Calculated properties

[r²SCAN + SOC + Boltzmann transport] NiAs-type SnAu (remark: the same calculation in r2SCAN missed its lab check): electron mean free path at 295 K, as ρλ over the phonon-limited resistivity (along a) = 9.27 nm, electron mean free path at 295 K, as ρλ over the phonon-limited resistivity (along c) = 8.12 nm, current-weighted electron mean free path at 295 K (along a) = 9.41 nm, current-weighted electron mean free path at 295 K (along c) = 9.26 nm
[r²SCAN + SOC + Boltzmann transport] RhSi (Pnma) (remark: the same calculation in r2SCAN missed its lab check): electron mean free path at 295 K, as ρλ over the phonon-limited resistivity (along a) = 4.41 nm, electron mean free path at 295 K, as ρλ over the phonon-limited resistivity (along b) = 6.33 nm, electron mean free path at 295 K, as ρλ over the phonon-limited resistivity (along c) = 4.57 nm, current-weighted electron mean free path at 295 K (along a) = 5.20 nm, current-weighted electron mean free path at 295 K (along b) = 8.68 nm, current-weighted electron mean free path at 295 K (along c) = 4.83 nm
[r²SCAN + Boltzmann transport] rhodium: electron mean free path at 295 K, as ρλ over the phonon-limited resistivity = 7.18 nm, current-weighted electron mean free path at 295 K = 7.86 nm
[r²SCAN + SOC + Boltzmann transport] B2 AgMg (Pm-3m, No. 221) (remark: the same calculation in r2SCAN missed its lab check): electron mean free path at 295 K, as ρλ over the phonon-limited resistivity = 24.8 nm, current-weighted electron mean free path at 295 K = 26.1 nm
[PBEsol + Boltzmann transport] hexagonal Ag5Sr (P6/mmm, No. 191) (remark: the same calculation in r2SCAN missed its lab check): electron mean free path at 295 K, as ρλ over the phonon-limited resistivity (along a) = 16.7 nm, electron mean free path at 295 K, as ρλ over the phonon-limited resistivity (along c) = 18.6 nm, current-weighted electron mean free path at 295 K (along a) = 18.1 nm, current-weighted electron mean free path at 295 K (along c) = 18.7 nm
[r²SCAN + Boltzmann transport] orthorhombic RuSb (Pnma, No. 62) (remark: this method missed its lab check; the mean free path is too short for Boltzmann transport to be reliable): electron mean free path at 295 K, as ρλ over the phonon-limited resistivity (along a) = 1.55 nm, electron mean free path at 295 K, as ρλ over the phonon-limited resistivity (along b) = 2.60 nm, electron mean free path at 295 K, as ρλ over the phonon-limited resistivity (along c) = 1.98 nm, current-weighted electron mean free path at 295 K (along a) = 1.95 nm, current-weighted electron mean free path at 295 K (along b) = 3.05 nm, current-weighted electron mean free path at 295 K (along c) = 2.28 nm
[PBEsol + Boltzmann transport] hexagonal Re2C (P6_3/mmc, No. 194) (remark: the same calculation in r2SCAN missed its lab check): electron mean free path at 295 K, as ρλ over the phonon-limited resistivity (along a) = 15.3 nm, electron mean free path at 295 K, as ρλ over the phonon-limited resistivity (along c) = 16.6 nm, current-weighted electron mean free path at 295 K (along a) = 15.7 nm, current-weighted electron mean free path at 295 K (along c) = 17.5 nm
[RPBE + Boltzmann transport] rock salt zirconium nitride (remark: the same calculation in r2SCAN missed its lab check; the phonons aren't converged): electron mean free path at 295 K, as ρλ over the phonon-limited resistivity = 4.87 nm, current-weighted electron mean free path at 295 K = 5.03 nm
[r²SCAN + Boltzmann transport] ScRuSi (Pnma) (remark: this method missed its lab check; the mean free path is too short for Boltzmann transport to be reliable): electron mean free path at 295 K, as ρλ over the phonon-limited resistivity (along a) = 1.84 nm, electron mean free path at 295 K, as ρλ over the phonon-limited resistivity (along b) = 2.17 nm, electron mean free path at 295 K, as ρλ over the phonon-limited resistivity (along c) = 1.88 nm, current-weighted electron mean free path at 295 K (along a) = 2.06 nm, current-weighted electron mean free path at 295 K (along b) = 2.39 nm, current-weighted electron mean free path at 295 K (along c) = 2.10 nm
[RPBE + Boltzmann transport] CsCl-type ruthenium monosilicide (Pm-3m, No. 221) (remark: the same calculation in r2SCAN missed its lab check): electron mean free path at 295 K, as ρλ over the phonon-limited resistivity = 35.4 nm, current-weighted electron mean free path at 295 K = 39.3 nm
[RPBE + Boltzmann transport] Heusler InCu2Sc (remark: the same calculation in r2SCAN missed its lab check): electron mean free path at 295 K, as ρλ over the phonon-limited resistivity = 8.73 nm, current-weighted electron mean free path at 295 K = 9.35 nm
[r²SCAN + SOC + Boltzmann transport] L12 In3Y (remark: the same calculation in r2SCAN missed its lab check): electron mean free path at 295 K, as ρλ over the phonon-limited resistivity = 8.02 nm, current-weighted electron mean free path at 295 K = 9.03 nm
[r²SCAN + SOC + Boltzmann transport] FeSi-type AlPd (remark: the same calculation in r2SCAN missed its lab check): electron mean free path at 295 K, as ρλ over the phonon-limited resistivity = 13.9 nm, current-weighted electron mean free path at 295 K = 15.7 nm
[RPBE + Boltzmann transport] cubic AlAgLi2 (F-43m, No. 216) (remark: the same calculation in r2SCAN missed its lab check): electron mean free path at 295 K, as ρλ over the phonon-limited resistivity = 12.4 nm, current-weighted electron mean free path at 295 K = 12.9 nm
[RPBE + Boltzmann transport] tetragonal AlZr2 (I4/mcm, No. 140) (remark: the same calculation in r2SCAN missed its lab check; the mean free path is too short for Boltzmann transport to be reliable): electron mean free path at 295 K, as ρλ over the phonon-limited resistivity (along a) = 2.49 nm, electron mean free path at 295 K, as ρλ over the phonon-limited resistivity (along c) = 2.58 nm, current-weighted electron mean free path at 295 K (along a) = 2.72 nm, current-weighted electron mean free path at 295 K (along c) = 3.04 nm
[RPBE + Boltzmann transport] hexagonal Pd5Sr (P6/mmm, No. 191) (remark: the same calculation in r2SCAN missed its lab check): electron mean free path at 295 K, as ρλ over the phonon-limited resistivity (along a) = 5.59 nm, electron mean free path at 295 K, as ρλ over the phonon-limited resistivity (along c) = 4.07 nm, current-weighted electron mean free path at 295 K (along a) = 6.87 nm, current-weighted electron mean free path at 295 K (along c) = 4.70 nm
[PBEsol + Boltzmann transport] rock salt yttrium monosulfide (Fm-3m, No. 225) (remark: the same calculation in r2SCAN missed its lab check; the mean free path is too short for Boltzmann transport to be reliable): electron mean free path at 295 K, as ρλ over the phonon-limited resistivity = 5.28 nm, current-weighted electron mean free path at 295 K = 5.40 nm
[r²SCAN + Boltzmann transport] rutile iridium oxide (remark: this method missed its lab check): electron mean free path at 295 K, as ρλ over the phonon-limited resistivity (along a) = 14.8 nm, electron mean free path at 295 K, as ρλ over the phonon-limited resistivity (along c) = 13.3 nm, current-weighted electron mean free path at 295 K (along a) = 17.0 nm, current-weighted electron mean free path at 295 K (along c) = 13.9 nm
[PBEsol + Boltzmann transport] hR6-calcium disilicide (remark: the same calculation in r2SCAN missed its lab check): electron mean free path at 295 K, as ρλ over the phonon-limited resistivity (along a) = 14.7 nm, electron mean free path at 295 K, as ρλ over the phonon-limited resistivity (along c) = 22.8 nm, current-weighted electron mean free path at 295 K (along a) = 15.6 nm, current-weighted electron mean free path at 295 K (along c) = 25.5 nm
[r²SCAN + SOC + Boltzmann transport] C40 niobium disilicide (P6_222, No. 180) (remark: the same calculation in r2SCAN missed its lab check): electron mean free path at 295 K, as ρλ over the phonon-limited resistivity (along a) = 5.03 nm, electron mean free path at 295 K, as ρλ over the phonon-limited resistivity (along c) = 9.46 nm, current-weighted electron mean free path at 295 K (along a) = 5.83 nm, current-weighted electron mean free path at 295 K (along c) = 12.3 nm
[r²SCAN + Boltzmann transport] tetragonal Al3Os2 (I4/mmm, No. 139) (remark: this method missed its lab check): electron mean free path at 295 K, as ρλ over the phonon-limited resistivity (along a) = 12.3 nm, electron mean free path at 295 K, as ρλ over the phonon-limited resistivity (along c) = 9.96 nm, current-weighted electron mean free path at 295 K (along a) = 14.3 nm, current-weighted electron mean free path at 295 K (along c) = 9.86 nm
[PBEsol + Boltzmann transport] tetragonal dihafnium silicide (I4/mcm, No. 140) (remark: the same calculation in r2SCAN missed its lab check): electron mean free path at 295 K, as ρλ over the phonon-limited resistivity (along a) = 8.89 nm, electron mean free path at 295 K, as ρλ over the phonon-limited resistivity (along c) = 8.65 nm, current-weighted electron mean free path at 295 K (along a) = 9.80 nm, current-weighted electron mean free path at 295 K (along c) = 9.87 nm
[RPBE + Boltzmann transport] Li2AuGa (F-43m) (remark: the same calculation in r2SCAN missed its lab check): electron mean free path at 295 K, as ρλ over the phonon-limited resistivity = 8.82 nm, current-weighted electron mean free path at 295 K = 9.09 nm
[r²SCAN + SOC + Boltzmann transport] L11 CuPt (R-3m, No. 166) (remark: the same calculation in r2SCAN missed its lab check): electron mean free path at 295 K, as ρλ over the phonon-limited resistivity (along a) = 20.3 nm, electron mean free path at 295 K, as ρλ over the phonon-limited resistivity (along c) = 27.3 nm, current-weighted electron mean free path at 295 K (along a) = 21.9 nm, current-weighted electron mean free path at 295 K (along c) = 27.8 nm
[r²SCAN + Boltzmann transport] orthorhombic PdLa (Cmcm, No. 63) (remark: this method missed its lab check): electron mean free path at 295 K, as ρλ over the phonon-limited resistivity (along a) = 5.51 nm, electron mean free path at 295 K, as ρλ over the phonon-limited resistivity (along b) = 5.47 nm, electron mean free path at 295 K, as ρλ over the phonon-limited resistivity (along c) = 5.37 nm, current-weighted electron mean free path at 295 K (along a) = 5.90 nm, current-weighted electron mean free path at 295 K (along b) = 5.67 nm, current-weighted electron mean free path at 295 K (along c) = 5.56 nm
[RPBE + Boltzmann transport] TiRe (Pm-3m) (remark: the same calculation in r2SCAN missed its lab check): electron mean free path at 295 K, as ρλ over the phonon-limited resistivity = 9.62 nm, current-weighted electron mean free path at 295 K = 10.8 nm
[PBEsol + Boltzmann transport] cubic ordered Mg0.5Cd0.5Ag (Fm-3m, No. 225) (remark: the same calculation in r2SCAN missed its lab check): electron mean free path at 295 K, as ρλ over the phonon-limited resistivity = 20.8 nm, current-weighted electron mean free path at 295 K = 21.9 nm
[r²SCAN + Boltzmann transport] hexagonal molybdenum phosphide (P-6m2, No. 187) (remark: this method missed its lab check): electron mean free path at 295 K, as ρλ over the phonon-limited resistivity (along a) = 10.6 nm, electron mean free path at 295 K, as ρλ over the phonon-limited resistivity (along c) = 10.2 nm, current-weighted electron mean free path at 295 K (along a) = 10.9 nm, current-weighted electron mean free path at 295 K (along c) = 10.9 nm
[r²SCAN + SOC + Boltzmann transport] L12 Al3Lu (Pm-3m) (remark: the same calculation in r2SCAN missed its lab check): electron mean free path at 295 K, as ρλ over the phonon-limited resistivity = 19.2 nm, current-weighted electron mean free path at 295 K = 20.6 nm
[r²SCAN + Boltzmann transport] HfRh3 (Pm-3m) (remark: this method missed its lab check): electron mean free path at 295 K, as ρλ over the phonon-limited resistivity = 6.66 nm, current-weighted electron mean free path at 295 K = 8.09 nm
[RPBE + Boltzmann transport] rock-salt SnAs (Fm-3m) (remark: the same calculation in r2SCAN missed its lab check; the phonons aren't converged): electron mean free path at 295 K, as ρλ over the phonon-limited resistivity = 8.58 nm, current-weighted electron mean free path at 295 K = 8.71 nm
[r²SCAN + Boltzmann transport] 4H hexagonal silver: electron mean free path at 295 K, as ρλ over the phonon-limited resistivity (along a) = 43.8 nm, electron mean free path at 295 K, as ρλ over the phonon-limited resistivity (along c) = 47.3 nm, current-weighted electron mean free path at 295 K (along a) = 45.7 nm, current-weighted electron mean free path at 295 K (along c) = 48.2 nm